Calculated properties

| compound | case | method | remark | calculated energy band gap (counting any defect levels) [eV] |
|---|---|---|---|---|
| O-deficient t-Hf0.75Zr0.25O2 (P42/nmc) with 3.12% of O sites vacant and uncompensated | 0 GPa, Hf24Zr8O62 quasirandom supercell, single configuration | HSE06 on r²SCAN+rVV10 geometries | not checked against measurements | 1.74 |
| tetragonal P42/nmc HfO2 with Sc substituting 6.25% of the cation sites and charge-compensating vacancies on 1.56% of the O sites | lattice-matched to the polar phase's (001) plane under -3% biaxial strain, own minimum-energy orientation, cation disorder from a single Hf30Sc2O63 SQS | LDA | not checked against measurements | 4.02 |